{"formula": "rock-salt InSe", "sg": "Fm-3m", "case": "Nb substituting for In, 1 in 16", "xc": "r2SCAN", "density of states within about 0.4 eV of the Fermi level [states/eV per atom]": 0.404}